Simulation summary

BaSiN2 [Cmce], (001) surface, 11.3 Å film by RPBE (remark: doubtful: it includes the strain energy of another functional's geometry) → surface formation energy 1.11 J m⁻²
monoclinic Cu3Al4 [C2/m], (100) surface plane, 8.8 Å film by DFT-r2SCAN → surface formation energy 1.09 J m⁻²
Au [Fm-3m], (110) surface, 11.4 Å film by DFT (LDA) → surface formation energy 1.45 J m⁻² [experiment: Au (Fm-3m): mean surface energy 1.39 J/m² (at melting point)]
L10 NiFe, (110) surface plane, 7.0 Å film by DFT-PBE (remark: doubtful: it includes the strain energy of another functional's geometry) → surface formation energy 2.36 J m⁻²